Simulation summary

Task: estimate the GW (G0W0 from r²SCAN) result for BaNi2Sn2O7 (space group I4/mmm, No. 139).
Answer: calculated electronic band gap 2.46 eV

Q: What does r2SCAN give for Sc2MnSn2 (space group C2/m)?
A: The volume is 22.0 Å³/atom.